DFT results

Σ19(331) GB of Cu with O_i (site 1) + O_i (site 2) / DFT-r2SCAN / grain boundary excess volume 1.16 Å / area-specific resistance (ASR) 0.642 fΩ m²
S-doped Cu Σ9(114) grain boundary (interstitial site 1) / DFT-r2SCAN / grain boundary excess volume 0.837 Å / area-specific resistance (ASR) 0.483 fΩ m²